Computed values

compound  symmetry  system  functional  remark  result
Sr2CsO6I  R3, no. 146  -  SevenNet-0 (machine-learned potential)  -  elastic constant C44 23.68 GPa; Poisson's ratio (Hill average) 0.311; longitudinal speed of sound in a polycrystal 4.387 km/s; transverse speed of sound in a polycrystal 2.296 km/s; elastic Debye temperature 289.4 K
ordered WVS2.5Te1.5  Pm, no. 6  -  DFT-LDA  -  volume 19.4 Å³/atom
corundum-type Ti2O3  R-3c  (11-20) surface, 10.1 Å film  r2SCAN meta-GGA  doubtful: the gap is so narrow that the bands may be crossed or inverted  computed smallest direct gap 0.211 eV
Mn2VSe3  Pm, no. 6  Cr at the Mn position (8-fold site), on 1 of 8 sublattice sites  rVV10  doubtful: the moment doesn't fit the electron count, so bands are partly filled on this k-mesh  net spin moment of the cell 0.557 μB; largest spin moment on one atom 3.171 μB
(100) Ga5Co2Ba surface  Immm, no. 71  4.0 Å thick film  HSE06 hybrid DFT  -  work function 2.84 eV
ZnTi3N  P63/mmc, no. 194  O at the N position, on 1 of 6 sublattice sites  TASK  -  density of states within about 0.4 eV of the Fermi level 0.374 states/eV per atom
ordered Zr1.5Ti0.5V3Ir  R3m, no. 160  -  DFT (PBEsol)  -  computed band gap 0.00 eV
(110) Sn2Pd2La surface  C2/m, no. 12  13.0 Å thick film  rev-vdW-DF2  doubtful: it includes the strain energy of another functional's geometry  surface energy 1.19 J/m2
Zr2Nb2C3  C2/m  (001) surface, 16.0 Å film  MS-PBEl  doubtful: it includes the strain energy of another functional's geometry  surface energy 2.22 J/m2
(100) In4Eu surface  C2/m, no. 12  11.1 Å thick film  DFT (PBEsol)  doubtful  density of states within about 0.2 eV of the Fermi level 0.667 states/eV per atom
(110) ordered Ta0.6Nb0.4W surface  P2/m, no. 10  9.5 Å thick film  MACE-MPA-0 (machine-learned potential)  -  surface energy 3.07 J/m2
In3NiPd  P-3m1, no. 164  -  HSE06 hybrid DFT  doubtful: it includes the strain energy of another functional's geometry  formation energy -0.45 eV/atom
Ti7C2N5  C2/m, no. 12  P at the N position (site 2 of 3), 20% P doping  DFT (PBEsol)  -  density of states within about 0.4 eV of the Fermi level 0.393 states/eV per atom
Ga2Pd4ScMg  P4/mmm, no. 123  -  r2SCAN meta-GGA  -  density of states within about 0.4 eV of the Fermi level 0.441 states/eV per atom
Ti3In3Al2  -  (10-10) film, about 13 Å thick (on the ordered crystal's own axes), with Rh for the outermost Al  r2SCAN meta-GGA  doubtful: the average over energy may be far from the value at the Fermi level itself, and can even change the other way  density of states within about 0.2 eV of the Fermi level 0.673 states/eV per atom
Nb2Zr3N5  C2/m, no. 12  -  r2SCAN meta-GGA  -  volume 11.6 Å³/atom
(010) HgN2 surface  C2/m, no. 12  8.7 Å thick film  HSE03  -  ionization energy 4.91 eV
(110) Pd3Te2 surface  Cmcm, no. 63  7.4 Å thick film  DFT (PBEsol)  -  work function 4.68 eV
ordered Sr0.5Ca0.5Si2  I-4m2, no. 119  Na at the Ca position, on 1 of 5 sublattice sites  OFR2  -  density of states within about 0.4 eV of the Fermi level 0.312 states/eV per atom
(0001) AlAg6 surface  R-3, no. 148  11.6 Å thick film  DFT-LDA  -  density of states within about 0.2 eV of the Fermi level 0.340 states/eV per atom
(100) ordered HgS0.6Se0.4 surface  C2, no. 5  18.9 Å thick film  DFT (PBEsol)  -  ionization energy 5.66 eV
SrPt2CuGa  I-4m2  (100) surface, 8.3 Å film  r2SCAN+SOC  -  computed band gap 0.00 eV
HfSeTe  P21/m, no. 11  two-dimensional crystal, 2L  HSE06+D3(BJ)  doubtful: this k-mesh is coarse for a metal  electron affinity 4.79 eV
HfSe  I41md  -  r2SCAN meta-GGA  -  volume 19.2 Å³/atom
AgAu9Mn2  P4/mmm, no. 123  -  r2SCAN meta-GGA  not the ground state  density of states within about 0.4 eV of the Fermi level 0.341 states/eV per atom; spin polarisation near the Fermi level -22.32 %; largest spin moment on one atom 4.491 μB
AlIn2Sb3  P1, no. 1  Se at the Sb position (next to 3 Al, 1 In and 2 Sb), on 1 of 18 sublattice sites  PET-OMat-S (machine-learned potential)  -  substitution energy -0.28 eV
Lu2ScAlO6  C2/m  neutral Al-on-Sc antisite, 40-atom cell  r2SCAN meta-GGA  -  mean outward shift of the defect site's first shell of neighbours -0.131 Å; largest shift of a host atom 0.167 Å
4H-SnS2  -  Cd at the Sn position, on 1 of 18 sublattice sites  HSE06+D3(BJ)  -  substitution energy 2.77 eV
ZnIn2N  Cmcm, no. 63  -  PET-MAD-S 1.6 (machine-learned potential)  -  elastic Debye temperature 209.7 K
Ti3Al  P63/mmc  Ag substituting for Ti, 1 in 18  r2SCAN meta-GGA  doubtful  net spin moment of the cell 0.006 μB; largest spin moment on one atom 0.003 μB
Nb3HfO6  R-3, no. 148  Y at the Hf position, on 1 of 4 sublattice sites  MS-B86bl  doubtful: it includes the strain energy of another functional's geometry  substitution energy 0.45 eV
Zn2BeTe3  -  film with its surfaces parallel to the (100) planes, slab thickness ca. 8 Å, Miller indices {110} in the underlying cubic lattice, Se substitution at the outermost Te positions  DFT (PBEsol)  -  mean distance to the nearest neighbour 2.342 Å; height between the outermost atoms 6.158 Å; distance from a replaced site to the nearest atom of the rest of the film 2.187 Å